DFT results

compound, space group, system, theory, remark, typical Ir–Ir nearest-neighbor distance [Å], typical interatomic distance from iridium to the closest titanium atom [Å], typical interatomic distance from iridium to the closest silicon atom [Å], typical Ti–Ti nearest-neighbor distance [Å], typical interatomic distance from titanium to the closest silicon atom [Å], typical Si–Si nearest-neighbor distance [Å]
TiSi2, Fddd, "randomly placed Ir atoms on Ti sites, 11.9 per 100 lattice sites, or 36% of the Ti sites", GGA-PBEsol, "a cell changed shape, which a film might not allow", 3.54, 3.03, 2.45, 3.15, 2.53, 2.48